DFT results

Within r²SCAN-D4/SMD//B3LYP-D4 with 12 explicit outer waters, the aqueous equilibrium [SiO2(OH)2]²⁻ + C6H6O3 ⇌ [SiO2(C6H5O3)(OH)]²⁻ + H2O (ligand, in any protonation state: maltolate) (remark: not checked against measurements, and ωB97M-V/SMD's mean absolute error on binding constants is 2.5 log units; a structure keeps a stray imaginary mode) is found to have a log10 of the equilibrium constant at 25 °C of -0.3.

Within r²SCAN molecular dynamics, one impact of a neutral 25 eV H atom on pristine TiN(100) (θ = 0°, impact parameters 1.08 Å to the topmost N and 1.12 Å to Ti 0.2 Å below the top, T = 0 K, depth z positive into the slab from the highest host atom, z < 0 above it) (remark: the total energy wasn't well conserved; one trajectory, not a mean; leaves out the loss to the electrons, which may be larger) is found to have a kinetic energy of the projectile (at 0.1 fs) of 25.49 eV, a kinetic energy of the projectile (at 1 fs) of 25.84 eV, a kinetic energy of the projectile (at 1.9 fs) of 25.89 eV, a kinetic energy of the projectile (at 2.8 fs) of 24.55 eV, a kinetic energy of the projectile (at 3.8 fs) of 20.96 eV and a kinetic energy of the projectile (at 4.8 fs) of 22.88 eV.

Within rev-vdW-DF2, adsorbed RuCl4 on the mixed Ru/Si-terminated (110) surface of CsCl-type RuSi with a precoverage of 6.2 Cl atoms per nm² (surface cell area 0.97 nm²) (remark: the surface itself rearranges; the layer rearranges into a higher form than its reference, and a lower one may exist; an adsorbed state may be short-lived; the search may have missed a lower arrangement of the layer) is found to have a net Bader charge on the adsorbate of -1.28 e, a work function change on adsorption of 0.22 eV and a highest harmonic wavenumber of the adsorbate of 335 cm-1.

a capacitor at V = 0 (film: wurtzite Ga0.67Sc0.33N (0001), both electrodes: NiAl (001) with Al termination) (8 cation planes thick, ordered alloy with zigzag chains of the rarer cation, CsCl-type NiAl strained to fit the film, abrupt single-domain model, at the interface that the polarization points away from) was studied in r²SCAN+rVV10 (remark: not checked against measurements), where its areal density of contacts from the film's N to the electrode's Al equals 10.6 per nm², its shortest length of contacts from the film's N to the electrode's Al equals 1.88 Å, its mean length of contacts from the film's N to the electrode's Al equals 1.93 Å, its areal density of contacts from the film's Ga to the electrode's Al equals 2.3 per nm², its shortest length of contacts from the film's Ga to the electrode's Al equals 2.88 Å and its mean length of contacts from the film's Ga to the electrode's Al equals 2.88 Å.

Within hybrid DFT (HSE06), the Co interstitial in hexagonal La2O3 (remark: a lower state may be missing; this method missed its lab check on levels) is found to have an emission width at 300 K (electron capture at charge +2) of 0.60 eV.

Within BEEF-vdW on rev-vdW-DF2 geometries, an ordered monolayer of the carboxylic acid C7H5F9O2 (R-COOH → RCOO* + H*, R = 1H,1H,2H,2H-perfluorohexyl, H* on a surface anion) on bare α-Al2O3(0001) (3.41 molecules per nm², 2 per cell) (remark: not checked against measurements) is found to have a reaction energy per molecule (from the uncoated surface and the gas, negative if favourable) of -2.67 eV.

Within r²SCAN on HSE06 geometries, substitutional N on the O site paired with substitutional Al on the Hf site in HfO2 (space group Pca2_1, No. 29) (charge -1, spin 1/2, on the O site with 3 Hf at a mean 2.10 Å, about C1 symmetry, nucleus: Hf with 6 O at 2.02 to 2.31 Å and 1 N at 2.22 Å, 2.22 Å from the atom with the most spin, mean of 2 alike) (remark: the electron may be partly the host's own; the isotropic part lacks core polarization) is found to have an isotropic ¹⁷⁷Hf hyperfine coupling a of -21.9 MHz and an axial ¹⁷⁷Hf hyperfine coupling b (A∥ = a + 2b) of 0.60 MHz.

Within DFT (r2SCAN), a Ga atom (bonded to 4 O; 3.84 Å from the defect) at an O vacancy holding two H (charge 0; as two H on metals; the missing O was bonded to 2 Ga and 1 Zn; nearest metals Ga at 1.8 Å, Ga at 2.1 Å, Zn at 2.1 Å, Ga at 3.5 Å and Zn at 3.7 Å) in gallium zinc oxide (amorphous, 1 Ga per 1 Zn) (remark: not checked against measurements; a learned potential made the glass; with the core hole its sign may differ) is found to have an initial-state Ga 1s binding-energy shift (relative to its element's mean in the defect-free film) of -0.41 eV and an initial-state Ga 1s binding-energy shift (relative to the same atom without the defect) of -0.01 eV.